V3Cr3Ge2 (space group #155)
functional: PET-OMat-S (machine-learned potential)
bulk modulus: 203 GPa

Ti2ZnN (space group #194)
functional: PET-OMat-S (machine-learned potential)
formation energy: -1.06 eV per atom

BaPtP6 (space group C2/m)
functional: PET-OMat-S (machine-learned potential)
lowest optical phonon at the zone centre (negative if imaginary): 45.97 cm⁻¹

Sc3Co2Al4 (space group P-6), spins alternating (0001) planes
functional: TPSS
remark: doubtful: it includes the strain energy of another functional's geometry
energy relative to the ferromagnetic start: -1.38 meV per Co atom

Nb3Au (space group Pm-3n)
functional: GGA-PBEsol
density of states within about 0.2 eV of the Fermi level: 1.455 states/eV per atom

Sr2SiPtO6 (space group #87)
functional: GGA-PBEsol
formation energy: -2.21 eV per atom

Y5ScPt3Pd3 (space group #44)
functional: MACE-MPA-0 (machine-learned potential)
shear modulus (Hill average): 31.56 GPa
Young's modulus (Hill average): 85.43 GPa
Poisson's ratio (Hill average): 0.353
longitudinal speed of sound in a polycrystal: 3.888 km/s
transverse speed of sound in a polycrystal: 1.852 km/s
elastic Debye temperature: 224.9 K

HfV2CrC4 (space group R3m)
functional: EV93
density of states within about 0.2 eV of the Fermi level: 0.463 states/eV per atom
spin polarisation near the Fermi level: 9.46 %
largest spin moment on one atom: 1.687 μB

NbW2Re4 (space group #107)
functional: r²SCAN
volume: 15.6 Å³ per atom

Cu2GeSSe2 (space group #36)
functional: BEEF-vdW
formation energy: -0.26 eV per atom

Nb4VC4 (space group #87)
functional: GGA-PBEsol
density of states within about 0.2 eV of the Fermi level: 0.424 states/eV per atom

Zr2WRu3Si3 (space group #38)
functional: GGA-PBEsol
volume: 15.0 Å³ per atom

PbZn5S4Te2 (space group #146)
functional: evGW0@r²SCAN
theoretical band gap: 3.10 eV

Y2Zn2Cd (space group #127)
functional: PET-OMAD-S (machine-learned potential)
volume: 21.8 Å³ per atom

gamma-molybdenum monocarbide (space group #187)
functional: r²SCAN
bulk modulus: 364 GPa

Ba2InTe4 (space group #11)
functional: r²SCAN
density of states within about 0.4 eV of the Fermi level: 0.075 states/eV per atom

YAl6BN8 (space group #156)
functional: PET-OMat-S (machine-learned potential)
remark: without LO-TO splitting
highest zone-center phonon: 1108 cm⁻¹

cubic cobalt monogermanide, -3.6% (001) biaxial strain
functional: PET-OMat-S (machine-learned potential)
energy relative to the unstrained cell: 25.00 meV/atom
mean in-plane stress, positive in tension: -9.323 GPa

ZrZnPbAl (space group #47)
functional: MS-B86bl
volume: 19.6 Å³ per atom

HfZrTi2O8 (space group P-42m)
functional: TASK
onset of strong absorption (10 per μm): 3.608 eV
reflectance at 589 nm: 17.32 %
refractive index at 589 nm: 2.425
extinction coefficient at 589 nm: 0.000
refractive index at 193 nm: 2.385
extinction coefficient at 193 nm: 1.060

LaZrSbO6 (space group P312)
functional: SevenNet-l3i5 (machine-learned potential)
volume: 14.9 Å³ per atom

Hf2VS6 (space group R-3), +3% biaxial strain in the (0001) plane
functional: rev-vdW-DF2
magnetic moment: 0.11 μB per atom

YSn3 (space group #63), pressurized to 2 GPa
functional: HSE
volume: 25.7 Å³ per atom

CoAl2SO8 (space group #65), +0.8% (001) biaxial strain
functional: r²SCAN-L
largest spin moment on one atom: 0.669 μB